According to vdW-DF-cx, TiNbCuAl3 intermetallic (R3m) (remark: doubtful: it includes the strain energy of another functional's geometry) has a mixing energy relative to Nb2CuAl3 and Ti2CuAl3 in the R-3m structure of 4.475 meV per atom.